First-principles data

[r2SCAN+rVV10] Ga3Te4I (space group C2): incompressibility = 25 GPa